First-principles data

amorphous GeSe2, one CO molecule by PBE0-D3(BJ) on r²SCAN+rVV10 geometries (remark: not checked against measurements; a learned potential made the glass; in some cells counted from a lower form of the glass) → incorporation energy at the lowest-energy site (relative to the isolated gas species, negative if bound, median of 5 supercells) -0.30 eV